regular As-As bond with added NH near the interface of Al2O3 on As-terminated In0.5Ga0.5As(001), distance from interface 1 1.2 Å, within In<sub>0.5</sub>Ga<sub>0.5</sub>As, upper (001) face ending in As and adjoining Al<sub>2</sub>O<sub>3</sub> by r2SCAN (remark: one site in one model; one charge is only metastable; a lower structure may be missing; includes a wider rearrangement of the stack; the same calculation in HSE06 missed its lab check) => energy of the +1/0 transition level relative to the valence-band edge of In<sub>0.5</sub>Ga<sub>0.5</sub>As -0.07 eV